DFT results

NaGeH3 (R3m, rhombohedral) by r2SCAN meta-GGA -> net magnetic moment 0.00 μB per atom
grattarolaite (Fe3O3(PO4)) by r²SCAN+U -> net magnetic moment 0.00 μB per atom